* amorphous In-Ga oxide (In:Ga = 3:1), In atom (bonded to 6 O; 2.97 Å from the defect) at interstitial H (charge -1; as a hydroxyl; nearest metals Ga at 2.4 Å, In at 2.6 Å, In at 2.7 Å, In at 2.8 Å and In at 2.9 Å): LAK on r2SCAN geometries (remark: such values missed their lab check, which had only other elements; a learned potential made the glass; metals trap two of the electrons, and in HSE06 such forms are almost never as stable as charge +1; includes a lasting rearrangement of the glass; the sign means little, as η is near 1) ¹¹⁵In quadrupolar coupling constant C_Q 232 MHz
* inward diffusion of O at the Si-terminated IrSi(011) surface, axes b < a < c, the most weakly bound atom of an adsorbed layer of 10.2 O atoms/nm² (8 per cell), with the others left on the surface, from its most stable site on the surface to that up to 2.15 Å deep: r2SCAN+rVV10 on rescaled rev-vdW-DF2 geometries (remark: not checked against measurements; the layer reconstructs the surface, and other reconstructions may be lower; a whole plane shifted sideways, so it may depend on the slab's size; the highest saddle may be that of a move along the surface; the saddle leads to a state with a displaced host atom) overall ΔE‡ (no ZPE correction) 3.01 eV
* near-interface Ga vacancy in a pseudomorphic Al0.5Ga0.5N/GaN(0001) heterostructure, d = 1.6 Å from interface 1 into Al0.5Ga0.5N, the Ga face (0001) of GaN against Al0.5Ga0.5N, 4-fold N coordination: HSE06 (remark: one site in one model) total spin moment in charge state -2 1 μ_B, shortest N···N separation across the vacancy, charge state -2 3.50 Å, largest atomic Hirshfeld spin population, on N, charge state -2 0.74 μ_B
* dissociation of adsorbed CH3CH(CH3)OH into adsorbed CH3CH(CH3)O and H on C6H6-precovered Mo(110) (1.7 C6H6 per nm²), surface cell area 1.75 nm²: harmonic transition-state theory on rev-vdW-DF2 (remark: this method missed its lab check on clean surfaces' barriers; may be too fast, as any rise to the separated fragments isn't counted) log₁₀ of the forward rate constant k_f (s⁻¹) at 200 °C 12.7, log₁₀ of the forward rate constant k_f (s⁻¹) at 300 °C 12.8, log₁₀ of the forward rate constant k_f (s⁻¹) at 400 °C 12.8